Calculated properties

According to HSE06 on r2SCAN geometries, an In atom (neighbours O at 2.09, 2.17, 2.17, 2.17 and 2.39 Å; H at 1.92 Å; nearest metal Zn at 2.86 Å; 1.92 Å from the defect) at interstitial H (charge -1; as H on metal; nearest metals In at 1.9 Å, In at 2.0 Å, Zn at 2.8 Å, In at 2.9 Å and Zn at 3.1 Å) in a-InZnO (In:Zn = 1:2) (remark: such values missed their lab check, which had only other elements; a learned potential made the glass; usually not the lowest form at this charge; the sign means little, as η is near 1) has a C_Q(¹¹⁵In) of -188 MHz and a quadrupolar asymmetry of 0.92.
According to r²SCAN, an O atom (neighbours In at 2.18 Å (which has 5 O), In at 2.26 Å (5 O), In at 2.31 Å (6 O), In at 2.35 Å (5 O); 2.15 Å from the defect) at an O vacancy (charge +2; the missing O was bonded to 2 In and 1 Zn; nearest metals Zn at 1.9 Å, In at 1.9 Å, In at 2.3 Å, In at 3.1 Å and In at 3.2 Å) in a-In–Ga–Zn–O with cation ratio In:Ga:Zn = 4:1:1 (remark: not checked against measurements; a learned potential made the glass; without the cell's charged background, about 0.2 eV higher per unit of positive charge; with the core hole its sign may differ) has a ΔEB(O 1s, initial state) with respect to the pristine-film O average of 0.15 eV and an initial-state oxygen 1s core-electron binding energy minus that of the same atom without the defect of 0.36 eV.
At the harmonic transition-state theory on optB88-vdW//rev-vdW-DF2 level, the NH3* + Cl* -> NH2* + HCl* step on the Si-terminated Mo5Si3(110) slab (remark: the same calculation in rev-vdW-DF2 missed its lab check on barriers) shows a log10 of the forward rate constant in site⁻¹ s⁻¹ at 200 °C and unit coverages of -2.5, a log10 of the forward rate constant in site⁻¹ s⁻¹ at 300 °C and unit coverages of 0.2, a log10 of the forward rate constant in site⁻¹ s⁻¹ at 400 °C and unit coverages of 2.0 and a 300 °C reverse rate constant per site at unit coverages, log10(k/s⁻¹) of 7.5.
According to HSE06//r2SCAN+rVV10, the reaction H2O(g) → O(surface) + H2(g) on diamond(111), with one H on each top C atom, after adsorbing 2.3 O per nm² (0.88 nm² cell) (remark: r2SCAN+rVV10 missed its lab check on metals) has an avg. reaction energy, zero to current coverage of 1.01 eV.
According to ωB97X-D3(BJ), the transition state of the gas-phase protolysis SiBr4 + CH3CH(CH3)OH → SiBr3OCH(CH3)2 + HBr (singlet path) has a Si-Br distance (breaking bond) of 2.81 angstrom, a Si–Br Mayer BO (bond being broken) of 0.48, a H-O distance (breaking bond) of 1.06 angstrom, a H–O Mayer BO (bond being broken) of 0.63, an interatomic distance R(Si-O) of the incipient bond of 1.74 angstrom and a Mayer bond order of the forming Si-O bond of 0.90.
At the HSE level, the Hf-O pair (Hf_Ga–O_i) in beta-Ga2O3 (in its lowest form at each charge) (remark: not checked against measurements) shows a relaxation volume of the defect with charge +1, electron chemical potential at the VBM of 14.8 Å^3, a ΔV_rel (q = +1, EF = EC) of 22.2 Å^3, a dΔE_f/dε for (001) in-plane biaxial strain (positive in tension), q = +1, εF = 0 at the VBM of -213 meV/% and a slope of defect formation energy vs. tensile strain, uniaxial stress along [100], charge +1, Fermi level at the valence band edge of -25 meV/%.
According to B2GP-PLYP-D3(BJ)//ωB97X-D3(BJ), the gas-phase ion-pair formation e⁻ + Zr(OMe)4(OMe2) → Zr(OMe)3(OMe2)⁺ + OCH3⁻ + e⁻ (remark: not checked against measurements) has a thermochemical threshold at 0 K of 7.52 eV.
According to r2SCAN on HSE06 geometries, the Li-F pair (Li_Zn–F_i) in InGaZnO4 (#10) (Ga and Zn ordered in rows, charge -1, spin 1/2, about C1 symmetry, nucleus: O with 2 Ga at 1.82 to 2.14 Å and 1 Zn at 2.12 Å, with the most spin) has a CQ(¹⁷O) of -9.15 MHz and a ∫(ρ↑ − ρ↓) dV over the atom's Voronoi cell of 0.626 electrons.
According to r2SCAN+rVV10, Fe on the Bi site (FeBi) in BiSbTe3 (#10) (an ordered alloy) has a number of unpaired electrons in the 0 charge state of 5, a number of unpaired electrons in the -1 charge state of 4, a Fe local moment for q = 0 (PAW sphere) of 3.58 Bohr magnetons and a Fe local moment for q = -1 (PAW sphere) of 3.36 Bohr magnetons.
According to r2SCAN ΔSCF on r2SCAN+rVV10 geometries, a C atom (in a molecule with no bond to the surface; bonded to 3 H and N; one of 4 alike) of intact adsorbed SiMe2(NMe2)2 on OH-terminated α-cristobalite SiO2(101) bearing 4.9 single Si–OH groups per square nanometer (coverage 0.61 per nm²) (remark: not checked against measurements) has a C 1s core-electron binding energy shift (ΔCEBE) from C with 3 H and one N as bonded neighbors in an isolated Me2Si(NMe2)2 molecule of 0.08 eV.
At the r²SCAN level, Cr at the Σ3 (112)[1-10] symmetric tilt grain boundary in bcc Mo (one solute atom per 0.73 nm²) (remark: this method missed its lab check) shows a minimum segregation energy over all sites, relative to a substitutional site in bulk Mo (negative if bound) of -0.04 eV.
According to a mean-field microkinetic model on r2SCAN+rVV10//rev-vdW-DF2 (worse than guessing on published processes), thermally activated ALD of Ir on the (211) face of iridium by dosing (buta-1,3-diene)(cyclopentadienyl)iridium and then O3 (doses: 10 Pa for 2 s then 100 Pa for 10 s, with 5 s purges) (remark: this model missed its lab check; every site acts as a step edge in the model; the precursor already loosens a ligand as it lands; the model has no sink for the precursor's carbon, so any that stays limits growth; no sign that the precursor is stable; crowding rests on a rough rule; saturation is unsure, as dense layers rebuild the surface) has an ALD window upper limit (scan range 50–400 °C) of 400 °C.